DFT results

According to DFT-r2SCAN, a (11-20) film of SrCu3 (about 10 Å thick) has a WF of 3.32 eV.

According to DFT-HSE06, the (100) surface of Hf2Nb2CN2 in Imm2 (6.6 Å film) has a WF of 2.83 eV.

According to DFT-PBEsol, a (110) film of Au8Sb (about 13 Å thick, with Cu for the outermost Au) has a WF of 4.37 eV.

At the MS1 level, the ScHfAg4(110) surface in P4/mmm, no. 123 (d_slab = 9.9 Å) shows a WF of 4.27 eV.

According to SG4, the TiMo8(100) surface in C2/m, no. 12 (d_slab = 12.0 Å) has a WF of 3.89 eV.

At the r²SCAN+rVV10 level, the TaW4Ir5(110) surface in P4/mmm, no. 123 (d_slab = 7.8 Å) shows a WF of 4.91 eV.

According to DFT-PBEsol, the (001) surface of PdAsS in P213 (8.9 Å film) has a WF of 5.06 eV.

According to DFT-PBEsol, the (100) surface of Ca2CuO3 in Immm (4.8 Å film) has a WF of 3.50 eV.

According to DFT-PBEsol, the YPdBi2(100) surface in P4/nmm, no. 129 (d_slab = 6.9 Å) has a WF of 4.09 eV.

At the DFT-r2SCAN level, the (010) surface of SrZnSb2 in Pnma (10.9 Å film) shows a WF of 3.96 eV.

At the DFT-r2SCAN level, a (101)-cut slab of TaAl6 (~8 Å thick ({771} of the parent cubic lattice), outermost Al replaced by Ga) shows a WF of 4.06 eV.

At the DFT-PBEsol level, the (11-20) surface of CaAlSiH in P3m1 (6.2 Å film) shows a WF of 4.27 eV.

At the DFT-PBEsol level, the Zr2Co2Sn(110) surface in Cmmm, no. 65 (d_slab = 3.7 Å) shows a WF of 3.44 eV.

According to DFT (LDA), the Ni3Sn2(10-11) surface in R-3m, no. 166 (d_slab = 4.4 Å) has a WF of 4.68 eV.

According to r²SCAN+SOC, the Nb4V2Mo3(11-20) surface in P-3m1, no. 164 (d_slab = 4.5 Å) has a WF of 4.47 eV.

According to DFT-HSE06, the ScPd2In7(100) surface in I4/mmm, no. 139 (d_slab = 6.8 Å) has a WF of 4.21 eV.

At the MS-PBEl level, the Ag4Sn(110) surface in I4/m, no. 87 (d_slab = 9.2 Å) shows a WF of 3.79 eV.

According to HSE12s+SOC, the LaPtPdIn(11-20) surface in R3m, no. 160 (d_slab = 4.6 Å) has a WF of 3.81 eV.

According to DFT-r2SCAN, the (11-20) surface of Zr4Sn2CN in P-3m1 (5.0 Å film) has a WF of 3.21 eV.

According to DFT-PBEsol, a (110)-cut slab of LaY4Au5 (≈10 Å thick, Au → Ag substitution at the outermost Au sites) has a WF of 3.28 eV.

At the MS-PBEl level, the (11-20) surface of Zr2TaC2N in P3m1 (6.5 Å film) shows a WF of 3.10 eV.

At the AM05 level, a (11-20)-cut slab of Ca2Mg2Cu (thickness ≈ 8 Å, indices referred to the ordered cell, Li substituted for the outermost Ca) shows a WF of 2.94 eV.

At the DFT-r2SCAN level, the (100) surface of La2Sc2Bi2P in I4/mmm (9.7 Å film) shows a WF of 3.17 eV.

According to DFT-r2SCAN, the Sc2ZrAl5(100) surface in I4/mmm, no. 139 (d_slab = 4.1 Å) has a WF of 3.84 eV.

According to DFT-r2SCAN, the Fe2Pd8Ag(100) surface in C2/m, no. 12 (d_slab = 19.8 Å) has a WF of 4.44 eV.

According to DFT-HSE06, the (10-10) surface of Zr3Ru2NiGa3 in P-62m (18.4 Å film) has a WF of 3.94 eV.

At the SOGGA level, the TiNi4P2(001) surface in P42/mnm, no. 136 (d_slab = 5.3 Å) shows a WF of 4.64 eV.

At the DFT-r2SCAN level, the (11-20) surface of PdNi2InSb in P3m1 (8.4 Å film) shows a WF of 4.65 eV.

At the DFT-r2SCAN level, a (11-20) film of Zr4CSb2As (about 7 Å thick, with Sn for the outermost Sb) shows a WF of 3.86 eV.

According to DFT-PBEsol, the Pd8CuGe2(001) surface in Immm, no. 71 (d_slab = 17.2 Å) has a WF of 5.01 eV.

According to DFT (LDA), the TaPd2Zn(110) surface in P4/mmm, no. 123 (d_slab = 8.0 Å) has a WF of 4.82 eV.

At the DFT-r2SCAN level, the ZrCu3(10-10) surface in P63/mmc, no. 194 (d_slab = 9.7 Å) shows a WF of 3.73 eV.